First-principles data

At the TASK level, an N vacancy near the interface of Al2O3 on Al0.25Ga0.75N(0001) (3.5 Å into the Al0.25Ga0.75N from interface 2, the N face, (000-1), of Al0.25Ga0.75N against Al2O3, at a site bonded to 4 Ga) (remark: one site in one model; shallow levels aren't counted) shows a q(EF = E_VBM), Al0.25Ga0.75N of 3 e and a stable charge state at the CBM of Al0.25Ga0.75N of -1 e.
According to HISS, a V_N–O complex near the Si3N4/polar Al0.25Ga0.75N interface (1.4 Å inside the a-Si3N4 layer, measured from interface 2 with the N-face (000-1) of Al0.25Ga0.75N) (remark: one site in one model; shallow levels aren't counted) has a q(EF = E_VBM), Al0.25Ga0.75N of 1 e and a stable charge state at the CBM of Al0.25Ga0.75N of -1 e.
According to TASK, interstitial H near the interface of SiO2 on the polar faces of Al0.25Ga0.75N (3.6 Å into the amorphous SiO2 from interface 2, the N face, (000-1), of Al0.25Ga0.75N against SiO2, bonded to 1 O at charge +1, bonded to 1 Ga at charge -1) (remark: one site in one model; shallow levels aren't counted; includes a wider rearrangement of the stack) has a q(EF = E_VBM), Al0.25Ga0.75N of 1 e and a stable charge state at the CBM of Al0.25Ga0.75N of -1 e.